DFT results

Within HSE06, O-site N adjacent to Si-site Ga in quartz (SiO2) (space group P3221, #154) (charge 0, spin 1, about C1 symmetry) is found to have a spin population summed over all Ga atoms of 0.00 electrons, a spin population summed over all N atoms of 1.82 electrons, a spin population summed over all O atoms of 0.17 electrons and a spin population summed over all Si atoms of 0.01 electrons.
Within RPBE//rev-vdW-DF2, the reaction Ru(Me-amd)2* → Ru(Me-amd)* + Me-amd* on Ru(0001) (Me-amd: N,N'-dimethylacetamidinate) (remark: the top lies below the separated reactants or products) is found to have an activation energy from the adsorbed reactant of -0.27 eV.
Within r2SCAN ΔSCF on r2SCAN+rVV10 geometries, an O atom (bonded to C) of intact adsorbed CO on bare amorphous InGaZnO4 substrate (coverage 0.86 per nm²) (remark: its lab check passed, but had no case like this; one small patch, and a learned potential made the glass; a bond of the surface opens) is found to have a binding energy E_b of the oxygen 1s level with respect to the vacuum level of the surface without adsorbates (calibrated to one measured line) of 536.60 eV, a ΔE_B(O 1s) relative to the substrate line of 0.56 eV, an initial-state O 1s chemical shift referenced to the substrate signal of -0.44 eV and a screening component of the substrate-referenced oxygen 1s binding-energy shift of 1.00 eV.
Within LAK on r2SCAN geometries, an In atom (neighbours O at 2.15, 2.19, 2.20, 2.21, 2.21 and 2.29 Å; nearest metal Zn at 2.98 Å; 5.6 Å from the defect) at an O vacancy (charge +1; the missing O was bonded to 2 In and 1 Zn; nearest metals In at 2.0 Å, Zn at 2.1 Å, In at 2.3 Å, In at 3.1 Å and Zn at 3.8 Å) in amorphous oxide of In and Zn in the atomic ratio 1:1 (remark: a learned potential made the glass; it may ionize in a larger cell; this form is never the stable one in HSE06) is found to have a local s spin magnetization inside the PAW sphere of 0.002 electrons, a p-projected spin density integrated over the atomic PAW sphere of 0.001 electrons and a spin-up minus spin-down d occupation in the atom's PAW sphere of 0.001 electrons.
Within LAK + Boltzmann transport with a constant relaxation time, AuTe2I (space group Pmma, #51) (r2SCAN structure, axes b < c < a) (remark: the same calculation in r2SCAN missed its lab check on Hall coefficients for a constant mean free path; without dispersion, so weakly bound layers or chains may lie too far apart; its Fermi surface is small, so slight doping could change this greatly; so anisotropic that a polycrystal's value can lie far from the mean) is found to have a weak-field ordinary Hall coefficient at 295 K with the magnetic field along the a axis of 247 ×10⁻¹⁰ m³/C, a low-field Hall coefficient R_0 for H ∥ b at T = 295 K of -694 ×10⁻¹⁰ m³/C, an ordinary Hall resistivity per unit field ρ_H/B at 295 K for weak B along c (negative for electron-like conduction) of -121 ×10⁻¹⁰ m³/C and an orientation-averaged normal Hall coefficient at 295 K (low field, negative for n-type conduction) of -189 ×10⁻¹⁰ m³/C.
Within r2SCAN+rVV10, the reaction Ge2H6(g) + H* → GeH3* + GeH4(g) (exchange with a surface group; the molecule's Ge atom gives one of its own H atoms to the leaving group, and takes the surface's) at a surface Si atom that is rebonded to a step on stepped H-covered Si(001)-(2×1) with SB steps of the rebonded type (4.73 nm² cell) (remark: the saddle covers only part of the step) is found to have a change in activation energy on including ZPE, with the adsorbed state as the initial state of -0.08 eV and a ΔE_ZPE of the TS with respect to the separated reactants of -0.07 eV.
Within HSE06 on r2SCAN+rVV10 geometries, a free-standing (001) film of 6 cation layers cut from tetragonal (P42/nmc) ZrO2 (indexed on a 3.6 × 3.6 × 5.2 Å cell, at -1.5% biaxial strain, bare) (remark: not checked against measurements; the k-mesh can miss a band edge) is found to have an E_vac − E_VBM averaged over both surfaces of 8.54 eV, a mean electron affinity of the two faces of 3.36 eV and a computed electronic band gap (counting any surface states) of 5.2 eV.
A surface Ti atom (bonded to 5 N, and to C of the adsorbate; level with the adsorbate-free surface's top heavy atom; one of 2 alike) beside intact adsorbed thiophene on bare (100) face of TiN (coverage 0.86 per nm²) was studied in PBEsol ΔSCF on r2SCAN+rVV10 geometries (remark: its lab check passed, but had no case like this), where its ΔE_B(Ti 2p3/2) relative to the substrate line equals 0.17 eV.
gaseous H2NCH2CH2NH2 (name: ethylenediamine) was studied in ωB97M-V//ωB97X-D3(BJ), where its ionisation energy (vertical) equals 9.14 eV and its adiabatic ionisation energy equals 8.02 eV.
Within r2SCAN+rVV10 on rev-vdW-DF2 geometries, an ordered monolayer of the silanetriol C12H28O3Si (O-H* + R-Si(OH)3 → O-Si(OH)2R* + H2O, R = dodecyl) on 4H-SiC(0001), with one OH on each top Si atom (remark: not checked against measurements; on the hexagonally stacked one of this polytype's two terraces; the silanes aren't cross-linked; a small difference, which magnifies errors) is found to have a reaction energy ΔE_r per molecule inserted into the monolayer (from 3.49 to 4.07 molecules/nm², negative if downhill) of -1.8 eV and a reaction energy ΔE_r per molecule inserted into the monolayer (from 4.07 to 4.88 molecules/nm², negative if downhill) of 2.0 eV.
the gas-phase dissociative ionization e⁻ + Ni(allyl)2 → Ni(allyl) + allyl⁺ + 2 e⁻ was studied in ωB97M-V//ωB97X-D3(BJ) (remark: not checked against measurements), where its thermochemical onset at 0 K equals 11.27 eV.
Within detailed balance with unit sticking on RPBE//rev-vdW-DF2, CH3C(CH3)NH adsorbed on the Mo (321) facet (remark: the same calculation in rev-vdW-DF2 missed its lab check on binding energies) is found to have a log₁₀ of the desorption rate coefficient in s⁻¹ at 200 °C of 3.2, a log₁₀ of the desorption rate coefficient in s⁻¹ at 300 °C of 5.7 and a log₁₀ of the desorption rate coefficient in s⁻¹ at 400 °C of 7.5.
Within HSE06-D3(BJ)//r2SCAN+rVV10, the reaction [CH3O3S]* + Hf(NMe2)4 → NMe2* + [CH3O3S]Hf(NMe2)3* (Hf(NMe2)4 = tetrakis(dimethylamido)hafnium) at a full inhibitor layer of methanesulfonic acid (bound by MeSO3H + OH* → CH3SO3* + H2O; 4.2 per nm²) on amorphous HfO2 with 6.7 OH per nm² (1.19 nm² cell) (remark: not checked against measurements; from a constrained structure, not a true saddle; one patch of a glass that a learned potential made; the constraint may raise the top) is found to have an E_TS relative to the separated reactants of 1.01 eV and an activation barrier relative to the adsorbed state of 1.95 eV.
Within r2SCAN molecular dynamics, one impact of a neutral 25 eV Ar atom on rearranged a-Si3N4 + F + NH system (incident along the normal, aimed at a point 0.1 Å from the highest Si atom, on a line that passes 0.69 Å from F 0.6 Å above the top and 0.10 Å from Si 0.8 Å below the top, slab at 0 K) (remark: not checked against measurements; one trajectory, not a mean; a learned potential made the glass) is found to have a reflected Ar kinetic energy of 2.84 eV, a ratio of outgoing to incoming kinetic energy for scattered argon of 11.4 %, a θ_f (scattered Ar, from normal) of 53 deg and an angle through which the reflected Ar projectile is deflected from its original direction of 127 deg.
Within rev-vdW-DF2//r2SCAN+rVV10, the ligand transfer O* + COF2 → O-COF* + F*, which hands F to a top In atom (originally bonded to 5 O) on bare bixbyite-type In2O3(111) (1.78 nm² cell) (remark: not checked against measurements; the ligand ends on another atom) is found to have a reaction energy from the separated reactants to the product, at the best site found of -2.17 eV.
Within RPBE ΔSCF on r2SCAN+rVV10 geometries, a surface Co atom (bonded to 9 Co, and to 2 C and Mo of the adsorbate; 0.2 Å above the adsorbate-free surface's top heavy atom) beside intact adsorbed Mo(CO)6 on bare Co(0001) slab (coverage 1.19 per nm²) (remark: its lab check passed, but had no case like this; its calibration, in a metal, may not carry over; at best metastable, as a reacted form is lower; about the mean of a spin-split line) is found to have a Co 2p3/2 binding energy (referenced to the Fermi level, calibrated to one measured line) of 778.21 eV.
Within HSE06-D3(BJ)//r2SCAN+rVV10, the reaction Cu* + NH3(g) → Cu(NH3)* at a top Cu atom (originally bonded to 4 Cl) on (001) surface of CuCl2 (1.67 nm² cell) (remark: not checked against measurements; a lower magnetic state may exist) is found to have a reaction energy ΔE for taking up the ligand of -0.09 eV.
The reaction Mo(cht)(CO)3 → Mo(cht)(CO)2* + CO (Mo(cht)(CO)3 = tricarbonyl(cycloheptatriene)molybdenum) at a full inhibitor layer of ethanol (bound by EtOH + OH* → C2H5O* + H2O; 5.4 per nm²), less one molecule per cell, on a-Al2O3 slab with 7.2 surface OH per nm² (1.11 nm² cell, gas at 10 Pa) was studied in transition-state theory on ωB97M-V//r2SCAN+rVV10 (remark: not checked against measurements; from a constrained structure, not a true saddle; one patch of a glass that a learned potential made; the slab has a lower form; with estimated vibrations), where its log10[k(250 °C)/s⁻¹] for the adsorbed precursor state reacting equals -16.0.
Within r2SCAN+rVV10, C6H5NH2 adsorbed on bare Ir(111) (coverage 0.98 per nm², intact) (remark: this method missed its lab check) is found to have an adsorption energy (negative if bound) of -2.90 eV.
Al-site C in wurtzite AlN (in its lowest form at each charge) was studied in r²SCAN (remark: not checked against measurements), where its lowest eigenvalue of the elastic dipole tensor in charge state -1, with the Fermi level at the VBM (positive for lattice expansion) equals -15.4 eV, its P_2 (principal elastic dipole components ordered P_1 ≤ P_2 ≤ P_3, positive = expansive), q = -1, E_F = E_VBM equals -9.7 eV and its P_max(q = -1, E_F = E_VBM), largest eigenvalue of the elastic dipole tensor (positive = expansion) equals 7.0 eV.
the gas-phase dissociation Al(CH2Ph)Cl2 → Al(CH2Ph)Cl + Cl was studied in B2GP-PLYP-D3(BJ)//ωB97X-D3(BJ) (remark: not checked against measurements), where its bond dissociation energy at 0 K equals 5.01 eV.
Within rev-vdW-DF2, the reaction Ir(CO)3* + AlH3Cl* → IrH(CO)3* + AlH2Cl* on Al/Ir-terminated IrAl(110) is found to have a d_TS(Al-H), breaking bond of 1.77 Å, a r(Ir···H) of the newly forming bond in the transition structure of 2.06 Å, a ν‡ (magnitude of the imaginary frequency, fixed slab) of 275 1/cm, a Bader charge on the adsorbate in the transition state (net) of -0.34 e and a zero-point energy correction to the forward activation energy of -0.05 eV.
Within r2SCAN+rVV10, the band of the bend of GeH bonded to two Ge and Si (mixed with the bend of GeH bonded to Ge and two Si; 2 modes per cell) on Si0.5Ge0.5(100), with OH on each dimer's Si and H on its Ge, on alternate sides of the row (1.2 nm² cell) (remark: one random arrangement of the alloy) is found to have a lowest harmonic frequency in the band of 552 1/cm and a harmonic wave number of the uppermost mode in the band of 559 1/cm.
Within ωB97M-V//ωB97X-D3(BJ), the bimolecular gas-phase exchange BCl3 + AlI3 → BCl2I + AlClI2 (remark: not checked against measurements) is found to have a Δ_rH(298 K) of 18.3 kJ/mol, a Gibbs free energy of the products relative to the reactants at 100 °C and 1 bar of 9.8 kJ/mol, a Gibbs free energy of the products relative to the reactants at 200 °C and 1 bar of 7.3 kJ/mol, a Gibbs free energy of the products relative to the reactants at 300 °C and 1 bar of 4.6 kJ/mol and a Gibbs free energy of the products relative to the reactants at 400 °C and 1 bar of 2.0 kJ/mol.